Calculated properties

Formula, Symmetry, Case, Functional, Remark, γ_surf [J m-2]
double perovskite Ca2FeOsO6, -, "(010) face, 8.3 Å film", PBEsol, doubtful, 1.30
ScRu4Sn6, I-42m, "(001) face, 14.6 Å film", LDA, doubtful: it includes the strain energy of another functional's geometry, 1.75
RhAuGa3, C2/m, "(110) face, 8.7 Å film", optB88-vdW, doubtful: it includes the strain energy of another functional's geometry, 0.71
KErTe2, R-3m, "(11-20) face, 4.4 Å film", BEEF-vdW, doubtful: it includes the strain energy of another functional's geometry, 0.35
MnCu4In, P63mc, "(10-10) surface, 8.4 Å film", PET-OMat-S (machine-learned potential), -, 1.22
Ta2Co2AlSb, I-42d, "(110) surface, 6.1 Å film", HSEsol+SOC, doubtful: it includes the strain energy of another functional's geometry, 2.75
Cs2PtF6, Fm-3m, "(110) surface, 12.7 Å film", PET-OMat-S (machine-learned potential), -, 0.13
Ti5Pd, P4/mmm, "(110) face, 4.1 Å film", r²SCAN+rVV10, -, 1.95
PtCu3, R-3m, "(11-20) face, 4.0 Å film", PBEsol, -, 2.07
Mg2Y3In, P4/mmm, "(110) face, 10.6 Å film", PET-OMAD-S (machine-learned potential), -, 0.93
Y4HfN5, I4/m, "(110) face, 21.3 Å film", r2SCAN, -, 1.85
RuCuAl3, I4mm, "(110) face, 6.6 Å film", r²SCAN+rVV10, doubtful: it includes the strain energy of another functional's geometry, 1.60